Calculated properties

* MgCdZn$_2$S$_4$ (No. 156), superlattice, 2/2 stacking: PBEsol density 3.848 g/cm³, mean distance to the nearest neighbour 2.362 Å, lattice constant a 3.912 Å, lattice constant c 25.77 Å, mean distance from Cd to its 4 nearest neighbours 2.482 Å, mean distance from Mg to its 4 nearest neighbours 2.422 Å
* InGaPAs (Pmm2), 3 + 3 superlattice: r2SCAN density 4.986 g/cm³, mean distance to the nearest neighbour 2.481 Å, lattice constant a 4.075 Å, lattice constant b 4.083 Å, lattice constant c 17.44 Å, mean distance from In to its 4 nearest neighbours 2.572 Å
* ZrTiSiGe (No. 6): r2SCAN density 5.923 g/cm³, mean distance to the nearest neighbour 2.583 Å, lattice constant a 5.219 Å, lattice constant b 3.763 Å, lattice constant c 6.847 Å, β of the conventional cell 90.24 °
* ZrTiN2 (P-6m2), 1 + 1 superlattice: PBE density 6.369 g/cm³, mean distance to the nearest neighbour 2.199 Å, lattice constant a 3.077 Å, lattice constant c 5.313 Å, mean distance from Zr to its 6 nearest neighbours 2.258 Å, mean distance from Ti to its 6 nearest neighbours 2.179 Å
* AlSbO$_4$ (No. 186): PBE density 2.444 g/cm³, mean distance to the nearest neighbour 1.765 Å, lattice constant a 5.892 Å, lattice constant c 9.616 Å, mean distance from Sb to its 4 nearest neighbours 1.862 Å
* RuPtNi$_2$Si$_2$Ge$_2$ (No. 1), superlattice, 2/2 stacking: PBEsol density 9.282 g/cm³, mean distance to the nearest neighbour 2.352 Å, lattice constant a 5.336 Å, lattice constant b 5.991 Å, lattice constant c 6.882 Å, mean distance from Ge to its 6 nearest neighbours 2.501 Å
* YScO3 (P3m1), 1 + 1 superlattice: PBEsol density 5.019 g/cm³, mean distance to the nearest neighbour 2.150 Å, lattice constant a 3.507 Å, lattice constant c 5.648 Å, mean distance from Y to its 7 nearest neighbours 2.313 Å, mean distance from Sc to its 7 nearest neighbours 2.260 Å; vs measured: YScO3 (perovskite, Pnma): density 4.931 g/cm³ (from unit-cell volume)
* Hf$_2$Zr$_2$CN$_3$ (No. 12), superlattice, 2/2 stacking: r2SCAN density 10.24 g/cm³, mean distance to the nearest neighbour 2.271 Å, lattice constant a 10.75 Å, lattice constant b 3.238 Å, lattice constant c 5.615 Å, β of the conventional cell 100.1 °
* CaMgAsBr (Pmm2): PBEsol density 2.875 g/cm³, mean distance to the nearest neighbour 2.672 Å, lattice constant a 4.628 Å, lattice constant b 4.730 Å, lattice constant c 5.783 Å, mean distance from Br to its 4 nearest neighbours 2.857 Å
* NbMoCSi (No. 156): r2SCAN density 7.196 g/cm³, mean distance to the nearest neighbour 2.305 Å, lattice constant a 3.001 Å, lattice constant c 6.774 Å, mean distance from Nb to its 3 nearest neighbours 2.273 Å
* CoNiSi$_2$Ge$_2$ (No. 166), superlattice, 4/4 stacking: PBEsol density 6.435 g/cm³, mean distance to the nearest neighbour 2.337 Å, lattice constant a 3.864 Å, lattice constant c 38.20 Å, mean distance from Si to its 4 nearest neighbours 2.337 Å, mean distance from Ge to its 4 nearest neighbours 2.411 Å
* Fe$_2$CoNiB$_4$ (No. 26), superlattice, 2/2 stacking: PBEsol density 7.363 g/cm³, mean distance to the nearest neighbour 1.955 Å, lattice constant a 3.006 Å, lattice constant b 5.654 Å, lattice constant c 7.235 Å, mean distance from Co to its 7 nearest neighbours 2.087 Å
* Ni$_2$BC (No. 57), superlattice, 2/2 stacking: PBEsol density 7.339 g/cm³, mean distance to the nearest neighbour 1.823 Å, lattice constant a 6.727 Å, lattice constant b 7.255 Å, lattice constant c 2.600 Å, mean distance from B to its 2 nearest neighbours 1.765 Å
* PdPtSi$_2$ (No. 11), superlattice, 1/1 stacking: PBEsol density 10.08 g/cm³, mean distance to the nearest neighbour 2.428 Å, lattice constant a 5.572 Å, lattice constant b 3.534 Å, lattice constant c 5.986 Å, β of the conventional cell 90.12 °
* Cu$_3$TeSe (No. 6), superlattice, 2/2 stacking: PBEsol density 7.527 g/cm³, mean distance to the nearest neighbour 2.494 Å, lattice constant a 5.802 Å, lattice constant b 3.892 Å, lattice constant c 7.762 Å, β of the conventional cell 90.41 °
* Li$_2$AgAuPd$_2$O$_4$ (No. 25), superlattice, 2/2 stacking: PBE density 7.694 g/cm³, mean distance to the nearest neighbour 2.072 Å, lattice constant a 3.006 Å, lattice constant b 4.442 Å, lattice constant c 19.25 Å, mean distance from Ag to its 2 nearest neighbours 2.243 Å
* FeMnB$_2$ (No. 26): PBEsol density 6.875 g/cm³, mean distance to the nearest neighbour 1.966 Å, lattice constant a 2.952 Å, lattice constant b 4.034 Å, lattice constant c 5.371 Å, mean distance from Mn to its 7 nearest neighbours 2.146 Å
* CoNiCu$_2$Al$_4$ (No. 123), superlattice, 2/2 stacking: PBE density 5.815 g/cm³, mean distance to the nearest neighbour 2.513 Å, lattice constant a 2.902 Å, lattice constant c 23.92 Å, mean distance from Co to its 8 nearest neighbours 2.477 Å, mean distance from Ni to its 8 nearest neighbours 2.502 Å
* chalcopyrite AgGaSe$_2$: PBEsol density 5.696 g/cm³, mean distance to the nearest neighbour 2.477 Å, lattice constant a 5.924 Å, lattice constant c 11.15 Å, mean distance from Se to its 4 nearest neighbours 2.518 Å; vs measured: density 5.84 g/cm³ (chalcopyrite, X-ray), a = 5.985, c = 10.9 Å (chalcopyrite, 298 K)
* ZrSnSi$_4$C$_2$Ge$_4$ (No. 25), superlattice, 2/2 stacking: PBEsol density 4.705 g/cm³, mean distance to the nearest neighbour 2.187 Å, lattice constant a 3.291 Å, lattice constant b 3.913 Å, lattice constant c 34.90 Å, mean distance from Sn to its 2 nearest neighbours 2.251 Å
* TiTaWVC$_2$ (No. 6), superlattice, 2/2 stacking: r2SCAN density 10.81 g/cm³, mean distance to the nearest neighbour 2.097 Å, lattice constant a 5.207 Å, lattice constant b 3.027 Å, lattice constant c 9.508 Å, β of the conventional cell 90.47 °
* ordered In$_{0.5}$Al$_{0.5}$N (No. 156): PBEsol density 5.463 g/cm³, mean distance to the nearest neighbour 1.953 Å, lattice constant a 3.307 Å, lattice constant c 5.449 Å, mean distance from In to its 4 nearest neighbours 2.115 Å
* CoNiGeSi (No. 6): PBEsol density 7.403 g/cm³, mean distance to the nearest neighbour 2.280 Å, lattice constant a 5.240 Å, lattice constant b 3.212 Å, lattice constant c 5.820 Å, β of the conventional cell 90.05 °
* α-ThSi2-type LaGe2 (I41/amd): PBE density 6.458 g/cm³, mean distance to the nearest neighbour 2.803 Å, lattice constant a 4.303 Å, lattice constant c 15.78 Å, mean distance from Ge to its 3 nearest neighbours 2.559 Å; vs measured: density 7.059 g/cm³ (α-ThSi2 type, pycnometric), a = 4.321, c = 14.209 Å (α-ThSi2 type)
* IrNiPtCu3 (P3m1), 2 + 2 superlattice: PBE density 13.36 g/cm³, mean distance to the nearest neighbour 2.585 Å, lattice constant a 2.669 Å, lattice constant c 25.65 Å, mean distance from Pt to its 12 nearest neighbours 2.708 Å, mean distance from Ni to its 12 nearest neighbours 2.606 Å
* InGaAl2P4 (#6), 1 + 1 superlattice: PBEsol density 3.498 g/cm³, mean distance to the nearest neighbour 2.379 Å, lattice constant a 6.456 Å, lattice constant b 3.922 Å, lattice constant c 6.795 Å, β of the conventional cell 90.10 °
* Si3Ge3Sn2 (Pc), 2 + 2 superlattice: r2SCAN density 4.555 g/cm³, mean distance to the nearest neighbour 2.456 Å, lattice constant a 6.783 Å, lattice constant b 8.187 Å, lattice constant c 7.084 Å, β of the conventional cell 90.00 °
* In4AlGaAs4Sb2 (P3m1), 1 + 1 superlattice: PBEsol density 5.357 g/cm³, mean distance to the nearest neighbour 2.577 Å, lattice constant a 4.319 Å, lattice constant c 21.10 Å, mean distance from Al to its 4 nearest neighbours 2.601 Å, mean distance from Ga to its 4 nearest neighbours 2.599 Å
* PtAu (No. 67), superlattice, 2/2 stacking: PBEsol density 20.20 g/cm³, mean distance to the nearest neighbour 2.750 Å, lattice constant a 2.775 Å, lattice constant b 4.803 Å, lattice constant c 9.670 Å, mean distance from Au to its 10 nearest neighbours 2.792 Å
* cubic perovskite BaZrO$_3$: r2SCAN density 6.176 g/cm³, mean distance to the nearest neighbour 2.277 Å, lattice constant a 4.205 Å, mean distance from Zr to its 6 nearest neighbours 2.103 Å; vs measured: density 6.26 g/cm³ (cubic, theoretical (X-ray) density), a = 4.17 Å (perovskite)
* TiSnO4 (P-421m), 2 + 2 superlattice: PBEsol density 5.649 g/cm³, mean distance to the nearest neighbour 1.967 Å, lattice constant a 4.677 Å, lattice constant c 6.198 Å, mean distance from Ti to its 6 nearest neighbours 1.967 Å, mean distance from Sn to its 6 nearest neighbours 2.068 Å
* ordered GaSb$_{0.5}$As$_{0.5}$ (No. 31), superlattice, 4/4 stacking: PBEsol density 5.465 g/cm³, mean distance to the nearest neighbour 2.514 Å, lattice constant a 4.166 Å, lattice constant b 16.72 Å, lattice constant c 5.864 Å, mean distance from Sb to its 4 nearest neighbours 2.617 Å